First-principles data

HSE06 on r²SCAN geometries predicts that AlSb (F-43m) with Te on 3.12% of the Sb sites (5.4×10²⁰ cm⁻³) (periodic array of neutral dopants, at the undoped r2SCAN+rVV10 lattice, no spin-orbit coupling) (remark: this method missed its lab check) has an optical effective mass of the undoped host in the rigid-band approximation at the same electron concentration of 0.405 m₀ and an unscreened plasma energy of the undoped host in the rigid-band approximation at the same electron concentration of 1.35 eV.
RPBE on rescaled rev-vdW-DF2 geometries gives the Pd_Ni defect 1.4 Å beneath the Al-terminated (100) surface of NiAl (remark: the same calculation in rev-vdW-DF2 missed its lab check on pure metals) a solute segregation energy (zero at the corresponding site 4.3 Å deep, negative where this site is more stable) of -0.02 eV.
RPBE-D3//r²SCAN+rVV10 predicts that NH2 adsorbed on fluorinated bixbyite Y2O3(111), with 9.3 F per nm² (coverage 0.52 per nm², intact) (remark: not checked against measurements; one of several forms of this termination) has a ΔE_ads (negative means binding) of -0.68 eV.
r²SCAN+rVV10//rev-vdW-DF2 gives the reaction AlH(CH3)2* → AlH(CH3)* + CH3* on Al-terminated RuAl(100) precovered with 2.5 (EtCp) per nm² (1.61 nm² cell) (remark: this method puts whole depositions too far uphill; the layer rearranges into a higher form than its reference, and a lower one may exist; the search may have missed a lower arrangement of the layer) an energy of reaction with all species adsorbed separately of 0.61 eV.
RPBE//rev-vdW-DF2 predicts that the reaction SiH3N(C(CH3)(NCH3))(CH3)* → Me-amd* + SiH3* on Ni/Si-terminated NiSi(010) (axes b < a < c) (Me-amd: N,N'-dimethylacetamidinate) (remark: not checked against measurements; a pose with a barely broken bond is lower) has an energy of reaction with all species adsorbed separately of -0.92 eV.
HSE06 ΔSCF on r²SCAN+rVV10 geometries gives a surface In atom (bonded to 5 O, and to O of the adsorbate; 0.8 Å below the adsorbate-free surface's top heavy atom; one of 2 alike) beside intact adsorbed HCOOH on bare (111) slab of bixbyite-phase In₂O₃ (coverage 0.56 per nm²) (remark: at best metastable, as a reacted form is lower; a bond of the surface opens) an In 3d5/2 CLS relative to the substrate component of -0.31 eV.
r²SCAN+rVV10 gives CoCp2 adsorbed on Ge(100)-(2×1), with one OH and one H on each dimer, and every OH on the same side of the row (coverage 0.78 per nm², intact) (remark: the gap nearly closes, so it's sensitive to the cell and method) a net Bader charge of the adsorbate of 0.15 e, a vacuum level shift upon adsorption of -0.62 eV and a modulus of the adsorbate's Hirshfeld-projected spin magnetic moment of 0.87 Bohr magnetons.
PBE0-D3(BJ)//ωB97X-D3(BJ) gives the reactant complex of the gas-phase ligand exchange Rh(EtCp)(chd) + AlCl3 → Rh(chd)Cl + Al(EtCp)Cl2 (singlet; chd: 1,3-cyclohexadiene) (remark: not checked against measurements) an enthalpy at 298 K with respect to the infinitely separated reactants of -88.3 kJ/mol.
rev-vdW-DF2 gives an ordered monolayer of the thiol C11H24OS (R-SH → RS* + ½ H2, R = 11-hydroxyundecyl) on bare Ni(111) surface (3.85 molecules per nm², 1 per cell) a number of gauche defects in the tails of 0 per cell, an average number of bonds anchoring the adsorbate to the surface of 3 per molecule and a mean bonding distance between sulfur in the molecule and nickel in the surface of 2.37 Å.
HSE06 predicts that a substitutional chromium impurity at the zirconium site (Cr_Zr) in monoclinic ZrO₂ (charge -1, spin 3/2, about C1 symmetry, nucleus: Cr with 6 O at 1.93 to 2.23 Å, part of the defect and with the most spin) (remark: transition-metal guests' couplings missed their lab check; the orbital term is left out, and may be large) has a ⁵³Cr isotropic hyperfine parameter a of 31.6 MHz and an anisotropic hyperfine constant b of ⁵³Cr (A∥ = a + 2b) of -1.22 MHz.
HSE06 gives a substitutional palladium impurity at the gallium site (Pd_Ga) in zincblende GaP (in its lowest form at each charge) (remark: the spin is unsure; not checked against measurements) an isotropic elastic dipole in charge state 0 (positive for lattice expansion) of -0.4 eV.
r²SCAN on HSE06 geometries gives N on O's site next to Ti on Mg's site in MgO in Fm-3m (charge +2, spin 1/2, about C2v symmetry, nucleus: Mg with 5 O at 2.03 to 2.17 Å and 1 N at 2.18 Å, 2.18 Å from the atom with the most spin, mean of 4 alike) a ²⁵Mg nuclear quadrupole coupling constant of 2.25 MHz and a Voronoi spin population of the atom of 0.010 electrons.
rev-vdW-DF2 predicts that the activated complex for sulfur diffusion into the silicon-terminated (101̄2) face of NbSi₂ (1.0 S atoms/nm², between its most stable site on the surface and that up to 2.15 Å deep) (remark: rough, as the saddle is mainly a motion of other atoms; the saddle leads to a state with a displaced host atom) has a S vibrational frequency (lower of two transverse modes, frozen lattice) of 245 cm⁻¹ and a frequency ν of the stiffer of the two S vibrations perpendicular to the diffusion path, host held fixed of 355 cm⁻¹.
rev-vdW-DF2//r²SCAN+rVV10 predicts that the reaction Al* + 3 F* + 3 Sn(acac)2(g) → Al vacancy + Al(acac)3(g) + 3 SnF(acac)(g) at a top Al atom (originally bonded to 6 F) on α-AlF3(01-12) at its sixfold site (1.92 nm² cell) (remark: r2SCAN+rVV10 missed its lab check on which materials etch) has an overall energy of reaction per atom etched of 3.12 eV.
r²SCAN-D4/SMD//B3LYP-D4 gives H₃O⁺-assisted cleavage of the Al–O bond by HF in water for the Al(OH)F(H₂O)-OAl(OH)₂(H₂O) cluster model of Al₂O₃ (3 further explicit waters, etchant at 1 mol/L, its parts already together, a path on which the metal first binds the new group) (remark: this method missed its lab check; the change with temperature is unreliable; the metal has fewer neighbors than in many solids, so may react far more easily than its film; the metal may hold too few waters; ωB97M-V's barriers on metals are below measured ones; forms with a further bridge, which can be much lower, were left out) a decadic logarithm of the Eyring–Polanyi rate per bond in s⁻¹ at 80 °C with the pre-formed etchant complex at 1 mol dm⁻³ of 7.5.
r²SCAN+rVV10 on r²SCAN geometries gives one impact of a neutral 25 eV He atom on clean W(100) surface (incident along the normal, on a line that passes 1.21 Å from W at the top and 1.58 Å from W at the top, slab at 0 K) (remark: not checked against measurements; the slab is thin for this impact; one trajectory, not a mean) a lasting energy change of the relaxed slab holding the He and whatever left it, at rest, relative to the untouched slab and the free projectile of 5.80 eV.